DFT results

Formula & Symmetry & Theory & Elastic stiffness constant C$_{44}$ [GPa] & Polycrystalline Poisson's ratio ν (Hill average) & Longitudinal sound velocity v$_l$ (polycrystalline) [km s⁻¹] & v$_t$ (polycrystal) [km s⁻¹] & Θ$_D$ (elastic) [K] \\
\hline
IrTaGe & #216 & PBEsol & 101.2 & 0.332 & 4.820 & 2.415 & 309.7 \\